compound & symmetry & method & remark & result \\
\hline
NaBaSrO6At & F-43m & PBEsol & - & Hill-averaged shear modulus G$_H$ 24.60 GPa; Hill Young's modulus E$_H$ 67.14 GPa; max. Γ phonon freq. (computed cell) 701.1 cm⁻¹; Voigt-Reuss-Hill Poisson ratio ν$_{VRH}$ 0.365; longitudinal sound velocity v$_l$ (polycrystalline) 4.293 km/s; aggregate shear-wave velocity V$_S$ 1.981 km/s \\
LaIr2GaGe & P4/nmm & PET-OMat-S (machine-learned potential) & - & Hill-averaged shear modulus G$_H$ 41.12 GPa; Hill Young's modulus E$_H$ 112.3 GPa; C11 187.8 GPa; C12 113.6 GPa; C13 116.2 GPa; C33 188.6 GPa \\
Cr1 F8 Mn2 Sr1 & Cmmm, no. 65 & PBEsol & not the ground state & Hill-averaged shear modulus G$_H$ 19.92 GPa; Hill Young's modulus E$_H$ 54.59 GPa; maximum local spin moment 4.328 Bohr magnetons; Voigt-Reuss-Hill Poisson ratio ν$_{VRH}$ 0.370; longitudinal sound velocity v$_l$ (polycrystalline) 5.030 km/s; aggregate shear-wave velocity V$_S$ 2.281 km/s \\
Ba1 Ca1 Li2 P2 & P$\bar{3}$m1, no. 164 & PET-MAD-S 1.6+D3(BJ) (machine-learned potential) & - & Hill-averaged shear modulus G$_H$ 33.81 GPa; Hill Young's modulus E$_H$ 82.16 GPa; C11 102.4 GPa; C12 16.68 GPa; C13 33.93 GPa; C33 62.98 GPa \\
F6 Pb2 Sr1 & Immm, no. 71 & SevenNet-l3i5+D3(BJ) (machine-learned potential) & - & Hill-averaged shear modulus G$_H$ 27.11 GPa; Hill Young's modulus E$_H$ 71.26 GPa; Voigt-Reuss-Hill Poisson ratio ν$_{VRH}$ 0.315; longitudinal sound velocity v$_l$ (polycrystalline) 3.892 km/s; aggregate shear-wave velocity V$_S$ 2.025 km/s; Debye temperature from elastic constants 261.4 K \\
Ag2 Fe1 S2 Se2 Sn1 & Pc, no. 7 & PET-OMat-S (machine-learned potential) & not the ground state & Hill-averaged shear modulus G$_H$ 14.12 GPa; Hill Young's modulus E$_H$ 38.66 GPa; max. Γ phonon freq. (computed cell) 301.2 cm⁻¹; ΔH$_{mix}$ relative to Ag$_2$FeSnSe$_4$ (Pmn21) and Ag$_2$FeSnS$_4$ (Pmn21) 1.053 meV per atom; Voigt-Reuss-Hill Poisson ratio ν$_{VRH}$ 0.369; longitudinal sound velocity v$_l$ (polycrystalline) 3.650 km/s \\
Cu2 Pd1 Ti2 Zn2 & R$\bar{3}$m, no. 166 & PET-OMat-S (machine-learned potential) & - & Hill-averaged shear modulus G$_H$ 39.18 GPa; Hill Young's modulus E$_H$ 106.3 GPa; C11 232.3 GPa; C12 95.88 GPa; C13 66.20 GPa; C33 197.4 GPa \\
Ag1 Al5 Ti4 & P4/mmm, no. 123 & EAM (force field) & - & Hill-averaged shear modulus G$_H$ 22.34 GPa; Hill Young's modulus E$_H$ 60.74 GPa; C11 135.9 GPa; C12 45.59 GPa; C13 58.65 GPa; C33 75.09 GPa \\
Al1 Co3 Ru1 Ti3 & C222$_1$, no. 20 & PET-OMat-S (machine-learned potential) & - & Hill-averaged shear modulus G$_H$ 83.08 GPa; Hill Young's modulus E$_H$ 214.5 GPa; max. Γ phonon freq. (computed cell) 373.5 cm⁻¹; ΔH$_{mix}$ relative to Ti$_3$Ru$_4$Al (I4/mmm) and Ti$_3$Co$_4$Al (I4/mmm) 6.488 meV per atom; Voigt-Reuss-Hill Poisson ratio ν$_{VRH}$ 0.291; longitudinal sound velocity v$_l$ (polycrystalline) 6.335 km/s \\
RbKGeF6 & P3m1 & r2SCAN+D3(BJ) & - & Hill-averaged shear modulus G$_H$ 18.47 GPa; Hill Young's modulus E$_H$ 47.33 GPa; max. Γ phonon freq. (computed cell) 633.2 cm⁻¹; ΔH$_{mix}$ relative to K$_2$GeF$_6$ (P$\bar{3}$m1) and Rb$_2$GeF$_6$ (P$\bar{3}$m1) 4.953 meV per atom; Voigt-Reuss-Hill Poisson ratio ν$_{VRH}$ 0.281; longitudinal sound velocity v$_l$ (polycrystalline) 3.919 km/s \\
Hf1 O8 Sn1 Zr2 & P$\bar{4}$2m, no. 111 & r²SCAN & - & Hill-averaged shear modulus G$_H$ 48.95 GPa; Hill Young's modulus E$_H$ 137.2 GPa; ΔH$_{mix}$ relative to Zr$_3$SnO$_8$ (P$\bar{4}$3m) and Hf$_3$SnO$_8$ (P$\bar{4}$3m) 0.481 meV per atom; Voigt-Reuss-Hill Poisson ratio ν$_{VRH}$ 0.401; longitudinal sound velocity v$_l$ (polycrystalline) 6.270 km/s; aggregate shear-wave velocity V$_S$ 2.548 km/s \\
thortveitite-type Cd$_2$V$_2$O$_7$ & - & MACE-MPA-0 (machine-learned potential) & - & Hill-averaged shear modulus G$_H$ 26.69 GPa; Hill Young's modulus E$_H$ 72.16 GPa; Voigt-Reuss-Hill Poisson ratio ν$_{VRH}$ 0.351; longitudinal sound velocity v$_l$ (polycrystalline) 5.132 km/s; aggregate shear-wave velocity V$_S$ 2.456 km/s; Debye temperature from elastic constants 333.7 K \\
MgVGe & P4/nmm & MACE-MPA-0 (machine-learned potential) & - & Hill-averaged shear modulus G$_H$ 28.91 GPa; Hill Young's modulus E$_H$ 76.99 GPa; C11 93.30 GPa; C12 79.63 GPa; C13 46.35 GPa; C33 156.0 GPa \\
O3 Sn1 Zn1 & Pnc2, no. 30 & rigid-ion Morse (force field) & - & Hill-averaged shear modulus G$_H$ 77.43 GPa; Hill Young's modulus E$_H$ 199.5 GPa; Voigt-Reuss-Hill Poisson ratio ν$_{VRH}$ 0.288; longitudinal sound velocity v$_l$ (polycrystalline) 6.064 km/s; aggregate shear-wave velocity V$_S$ 3.307 km/s; Debye temperature from elastic constants 495.5 K \\
Ir1 Ru1 Si2 Y1 & I$\bar{4}$m2, no. 119 & MACE-MPA-0 (machine-learned potential) & - & Hill-averaged shear modulus G$_H$ 79.88 GPa; Hill Young's modulus E$_H$ 205.2 GPa; C11 265.3 GPa; C12 118.3 GPa; C13 97.70 GPa; C33 272.8 GPa \\
KInTe2 & I4/mcm & PBEsol & - & Hill-averaged shear modulus G$_H$ 11.72 GPa; Hill Young's modulus E$_H$ 29.23 GPa; C11 32.01 GPa; C12 12.40 GPa; C13 8.34 GPa; C33 53.98 GPa \\